Calculated properties

r2SCAN gives Sr3ScTa2O9 [P-3m1, #164] an imaginary part of the interband dielectric function at 3 eV of 0.06 and an imaginary part of the interband dielectric function at 5 eV of 0.94.